{"formula": "TaPt₂Si₃", "case": "(010)-oriented film, about 9 Å thick (on the ordered crystal's own axes), with V for the outermost Ta", "xc": "DFT (LDA)", "electronic DOS in a window of about ±0.2 eV centered on the Fermi energy [states/eV per atom]": 0.541}
{"formula": "rhombohedral LiSnS₂", "sg": "R3̄m", "case": "(101̄0) face, 6.5 Å film", "xc": "DFT (LDA)", "electronic DOS in a window of about ±0.2 eV centered on the Fermi energy [states/eV per atom]": 0.206}
{"formula": "hexagonal Cu₃Sn", "sg": "P6₃/mmc", "xc": "HISS", "electronic DOS in a window of about ±0.2 eV centered on the Fermi energy [states/eV per atom]": 0.195}
{"formula": "Y3IrAg2", "sg": "P-3m1", "case": "(10-10) surface, 12.8 Å film", "xc": "DFT-r2SCAN", "electronic DOS in a window of about ±0.2 eV centered on the Fermi energy [states/eV per atom]": 0.707}
{"formula": "orthorhombic SrAgZn₂In", "sg": "Imm2", "case": "(100) face, 6.5 Å film", "xc": "HISS", "electronic DOS in a window of about ±0.2 eV centered on the Fermi energy [states/eV per atom]": 0.415}
{"formula": "cubic LaYAgZn", "sg": "F4̄3m", "case": "(110) face, 15.5 Å film", "xc": "LDA (VWN)", "electronic DOS in a window of about ±0.2 eV centered on the Fermi energy [states/eV per atom]": 1.078}
{"formula": "trigonal Hf₃NbC₂Si₂", "sg": "P3m1", "case": "(112̄0) face, 4.8 Å film", "xc": "DFT-HSE06", "electronic DOS in a window of about ±0.2 eV centered on the Fermi energy [states/eV per atom]": 0.411}
{"formula": "Sc2ZrO", "sg": "P63/mmc", "case": "(11-20) surface, 4.7 Å film", "xc": "DFT-PBEsol", "electronic DOS in a window of about ±0.2 eV centered on the Fermi energy [states/eV per atom]": 1.324}